Calculated properties

Compound	Space group	Theory	Result
FeAl$_2$Se$_3$S	P1, no. 1	r2SCAN	avg. Bader vol. (Fe) 14.5 Å3; avg. Bader vol. (Al) 6.0 Å3; avg. Bader vol. (Se) 35.6 Å3; avg. Bader vol. (S) 32.1 Å3
Mn$_3$O$_2$F$_4$	Pmn2$_1$, no. 31	r²SCAN+U	avg. Bader vol. (Mn) 8.8 Å3; avg. Bader vol. (O) 13.4 Å3; avg. Bader vol. (F) 12.8 Å3
Rb$_3$Hg$_2$Cl$_7$	I4/mmm, no. 139	r²SCAN+rVV10	avg. Bader vol. (Rb) 29.5 Å3; avg. Bader vol. (Hg) 18.8 Å3; avg. Bader vol. (Cl) 32.5 Å3
Ag$_2$ZnInS$_4$	I$\bar{4}$, no. 82	r2SCAN	avg. Bader vol. (Ag) 21.5 Å3; avg. Bader vol. (Zn) 13.3 Å3; avg. Bader vol. (In) 18.8 Å3; avg. Bader vol. (S) 26.7 Å3
Y$_8$Ge$_5$S	I$\bar{4}$, no. 82	r2SCAN	avg. Bader vol. (Y) 17.1 Å3; avg. Bader vol. (Ge) 34.5 Å3; avg. Bader vol. (S) 28.9 Å3
C$_8$H$_{12}$Cl$_4$N$_4$S$_2$Zn	P$\bar{1}$, no. 2	r²SCAN+rVV10	avg. Bader vol. (Zn) 12.5 Å3; avg. Bader vol. (C) 8.8 Å3; avg. Bader vol. (N) 15.4 Å3; avg. Bader vol. (H) 4.8 Å3; avg. Bader vol. (S) 23.2 Å3; avg. Bader vol. (Cl) 33.5 Å3
MnFe$_2$AlC	C2/m, no. 12	r2SCAN	avg. Bader vol. (Mn) 12.1 Å3; avg. Bader vol. (Fe) 12.4 Å3; avg. Bader vol. (Al) 11.3 Å3; avg. Bader vol. (C) 9.3 Å3
Sc$_4$Mg$_3$In	R$\bar{3}$m, no. 166	r2SCAN	avg. Bader vol. (Sc) 16.5 Å3; avg. Bader vol. (Mg) 23.8 Å3; avg. Bader vol. (In) 45.2 Å3